Calculated properties

Compound  Case  Theory  Remark  Enthalpy relative to the P63/mmc structure [meV/atom]
zinc blende GaN  at 1.5 GPa  PBE  doubtful: it includes the strain energy of another functional's geometry  -403.4